Calculated properties

GGA-PBE predicts that Mo6NiRh intermetallic [Pm-3] ((110) in-plane biaxial strain of +2%, no out-of-plane cell relaxation) has a density of electronic states g(E) within roughly 0.2 eV on either side of the Fermi level of 1.323 states/eV per atom, an E_strained − E_unstrained of 19.31 meV atom⁻¹ and an avg. in-plane stress (+ = tension) of 10.12 GPa.
DFT-LDA predicts that Mg2YCP [P4mm] has a density of electronic states g(E) within roughly 0.2 eV on either side of the Fermi level of 0.116 states/eV per atom.
GGA-PBEsol predicts that WC-type NbN (+1% uniaxial deformation along [1-100]) has a density of electronic states g(E) within roughly 0.2 eV on either side of the Fermi level of 0.119 states/eV per atom, an E_strained − E_unstrained of 1.610 meV atom⁻¹ and a σ_uniaxial (tensile > 0) of 5.030 GPa.
r²SCAN predicts that Pt4GeSi [P-6m2] (at 6 GPa) has a density of electronic states g(E) within roughly 0.2 eV on either side of the Fermi level of 0.440 states/eV per atom.
r²SCAN gives PdNi2 intermetallic [I4/mmm] a density of electronic states g(E) within roughly 0.2 eV on either side of the Fermi level of 1.193 states/eV per atom, a mean Fermi velocity ⟨v_F⟩ of 3.212 10⁵ m/s, an electron spin polarization in an energy window around E_F of -73.66 % and a largest single-site spin moment (m_max) of 0.889 μ_B.
GGA-PBE predicts that NbWAsP3 [Cm] ((001) plane strained biaxially by +2.4%) has a density of electronic states g(E) within roughly 0.2 eV on either side of the Fermi level of 0.453 states/eV per atom.
DFT-LDA gives ZrTiN2 (zirconium titanium nitride) [Pmmn] a density of electronic states g(E) within roughly 0.2 eV on either side of the Fermi level of 0.363 states/eV per atom.
GGA-PBE predicts that a 2D sheet of TiMo2Se6 (titanium molybdenum selenide) has a density of electronic states g(E) within roughly 0.2 eV on either side of the Fermi level of 0.292 states/eV per atom.
GGA-PBEsol predicts that TaNbVN3 (tantalum niobium vanadium nitride) [P3m1] (+3% [0001] uniaxial strain, lateral dimensions fixed) (remark: doubtful) has a density of electronic states g(E) within roughly 0.2 eV on either side of the Fermi level of 0.092 states/eV per atom.
DFT-LDA gives HfTa2ZrSi4 (hafnium tantalum zirconium silicide) [Pmm2] ((001) plane strained biaxially by +2%) a density of electronic states g(E) within roughly 0.2 eV on either side of the Fermi level of 0.431 states/eV per atom, an E_strained − E_unstrained of 9.121 meV atom⁻¹ and an avg. in-plane stress (+ = tension) of 4.657 GPa.
WC predicts that IrCoSi2 (iridium cobalt silicide) [Pmn2_1] has a density of electronic states g(E) within roughly 0.2 eV on either side of the Fermi level of 0.396 states/eV per atom.
GGA-PBEsol gives RuPd2NiSi2 (ruthenium palladium nickel silicide) [P3m1] a density of electronic states g(E) within roughly 0.2 eV on either side of the Fermi level of 0.508 states/eV per atom.